Calculated properties

Formula & Space group & Method & C13 [GPa] & C33 [GPa] & C44 [GPa] & Maximum atom-resolved spin moment [μ_B] & Poisson's ratio (Voigt–Reuss–Hill average) \\
\hline
ZrMoS2Te2 & P-6m2 & rVV10 & 17.76 & 43.99 & 7.65 & 0.063 & 0.309 \\